DFT results

With r2SCAN, we obtain for Ba₂MnZn₂As₂O₂ (I4/mmm) a rigidity modulus of 43.4 GPa, an elastic modulus (E) of 107 GPa, a Poisson ratio of 0.24, a calculated density of 6.13 g/cm^3, a bulk modulus of 64.0 GPa and an A^U of 0.46.